First-principles data

* the reaction AlH3Cl* → AlH2Cl* + H* on Al-terminated RuAl(100): optB88-vdW//rev-vdW-DF2 (remark: the same calculation in rev-vdW-DF2 missed its lab check) barrier height from the adsorbed reactant to the transition state 0.97 eV
* AlH(CH3)2(ads) → AlH(CH3)(ads) + CH3(ads) on NiAl(110) (Al/Ni termination, Al precoverage 12.8 nm⁻²), periodic surface cell of 0.94 square nanometres: optB88-vdW//rev-vdW-DF2 (remark: the same calculation in rev-vdW-DF2 missed its lab check on clean surfaces' barriers; the surface itself rearranges) barrier height from the adsorbed reactant to the transition state 0.29 eV, TS energy vs. gas-phase reactant -1.14 eV, E_TS(covered) − E_TS(clean), both relative to the gas phase 0.15 eV
* the reaction SiH2Cl2* → SiHCl2* + H* on Mo(111): optB88-vdW//rev-vdW-DF2 (remark: the same calculation in rev-vdW-DF2 missed its lab check; it probably has a faster way to split) barrier height from the adsorbed reactant to the transition state 0.06 eV, TS energy vs. gas-phase reactant -1.89 eV
* *SiH2OCH(CH2N(CH3)2)(CH3) dissociation to *dmap + *SiH2 on the Si termination of NiSi2(111), dmap: 1-dimethylamino-2-propoxide: optB88-vdW//rev-vdW-DF2 (remark: the same calculation in rev-vdW-DF2 missed its lab check) barrier height from the adsorbed reactant to the transition state 0.85 eV